Formula, Space group, System, Theory, Remark, Result
CaIrFeGe2, I-4m2, "(100) surface, 6.1 Å film", PBEsol, -, density of states within about 0.2 eV of the Fermi level 0.680 states/eV per atom; spin polarisation near the Fermi level -29.53 %; largest spin moment on one atom 2.270 μB
HP3-SiS2, -, "Cu incorporated on the Si sublattice, 1 in 8", PBEsol, -, net spin moment of the cell 1 μB; largest spin moment on one atom 0.138 μB
wolframite-type ScTaO4, P2/c, "Se substituting for Ta, 1 in 4", HSE06, -, lattice constant a 4.758 Å; lattice constant b 5.680 Å; lattice constant c 5.100 Å; mean distance from the doped site to its 6 nearest neighbours 1.955 Å; change in volume per atom -1.182 %
Al6AsSb5, C2, -, PBEsol+D3, -, hole mass (harmonic mean over directions) 0.199 m_e
Y2NO, R-3m, -, r2SCAN+D3(BJ), -, density of states within about 0.2 eV of the Fermi level 0.243 states/eV per atom; mean Fermi velocity 7.927 10⁵ m/s
2H-YCuO2, P63/mmc, "Cd incorporated on the Cu sublattice, 1 in 8", vdW-DF-cx, -, net spin moment of the cell 0.938 μB; largest spin moment on one atom 0.320 μB
Co5NiAl6, P2/m, -, HSE12s, -, density of states within about 0.4 eV of the Fermi level 0.256 states/eV per atom
HfZrSnS6, R3, -, SevenNet-l3i5+D3(BJ) (machine-learned potential), without LO-TO splitting, highest zone-center phonon 326 cm⁻¹